Simulation summary

| Compound | Space group | System | Method | Calculated band gap [eV] | experimental value |
|---|---|---|---|---|---|
| L12 Pt3In | - | - | HISS+SOC | 0.0 | band gap 0 eV (Cu3Au type, a metal, no gap) |
| ordered Sn0.125Si0.875 | I-42m | under biaxial strain of -1% in the (001) plane | GFN1-xTB (tight binding) | 0.0 | - |
| In4AlSb5 | I-4m2 | +0.75% shear strain between [110] and [001] | HISS | 1.1 | - |
| TiIr | Pm-3m | - | HISS | 0.0 | TiIr (phase not stated): band gap 0 eV (a metal, no gap) |
| GaBiS2 | P2/c | keeping the AlBiS2 lattice | MS-B86bl | 0.0 | - |
| CaAg2GeS4 | I222 | - | DD-RSH-CAM | 1.8 | - |
| ordered Ga0.5Al0.5N | Pmn2_1 | biaxially strained by -4.5% in the (001) plane, cell otherwise fixed | LDA | 3.5 | - |
| ω-Ti | - | uniaxial strain ε = +2.4% along [1-100] | PBEsol | 0.0 | unstrained Ti (P63/mmc): band gap 0 eV (a metal, no gap) |
| La2Mn2O3Te2 | I4/mmm | biaxially strained by -2.4% in the (100) plane, cell otherwise fixed | LDA+U | 1.3 | - |
| Ti2V2W3 | R-3m | - | HSE06 | 0.0 | - |
| ZnPb2Se3 | P-3m1 | - | vdW-DF-cx | 0.0 | - |
| ordered Sr0.5Ca0.5Ir2Ge2 | Cmmm | biaxially strained by +1.5% in the (001) plane, cell otherwise fixed | PBEsol+SOC | 0.0 | - |